Computed values

With DFT (r2SCAN), we obtain for the neutral Se vacancy (site 1 of 2) in La8GeSe4S3 (#166) (32-site supercell) an average outward breathing displacement of the defect's nearest neighbours of -0.028 angstrom and a maximum host-atom displacement of 0.066 angstrom. Calculations on NdCsS2 (#166) with DFT (PBEsol) yield an E_f of -1.81 eV per atom. With DFT (PBEsol), we obtain for Cd4HgSeTe4 (P1) an atomic volume of 33.0 Å³/atom. Calculations on ordered Hg0.5Zn0.5S (#33) with DFT (r2SCAN) yield an electron effective mass of 0.12 m_0. Calculations on a (001) surface slab of Ni6Fe5Ge (film thickness ~10 Å, plane indexed on the ordered lattice) with GAM yield a magnetization M of 1.48 μ_B/atom. Calculations on ordered Sc0.5In0.5N(100) surface (#51) (11.3 Å thin film) with SCAN+rVV10 (remark: doubtful: it includes the strain energy of another functional's geometry) yield a specific surface energy of 2.44 J/m². With DFT (PBEsol), we obtain for the neutral Ga vacancy (next to 1 In, 2 Se and 1 Te) in a sheet of GaIn2TeSe2 (36-site supercell) (remark: doubtful) a net μ_spin per cell of 0.499 Bohr magnetons and a maximum site-projected spin moment of 0.071 Bohr magnetons. With DFT (r2SCAN), we obtain for a Ti-on-Rh substitution (12-fold site) in Al5Rh2 (#194) (substitution level 1/8) an energy of substitution of 2.96 eV. Calculations on a (101) surface slab of GaPtSi (~10 Å thick, indexed on the ordered crystal's axes, outermost Ga replaced by Sn) with DFT (PBEsol) yield a mean NN distance of 2.488 angstrom, a vertical distance between the top and bottom atoms of 8.974 angstrom and a separation between a replacement atom and the closest atom in the rest of the thin film of 2.709 angstrom. Calculations on the neutral Se vacancy (next to 3 K, 1 Sr and 2 Th) in ThSrK2Se4 (#10) (32-site supercell) with mTASK yield a calculated maximum bandgap in the neighbourhood of the Fermi energy of 2.483 eV and a calculated highest occupied to lowest unoccupied eigenvalue gap of 1.227 eV. Calculations on ZnCu2Au(100) surface (#139) (7.5 Å thin film) with hybrid DFT (HSE06) yield a calculated E_gap of 0.00 eV. Calculations on a Zn-on-Rh substitution in L12 Rh3Ti (substitution level 1/24) with PET-OMat-S (machine-learned potential) yield an energy of substitution of -0.02 eV.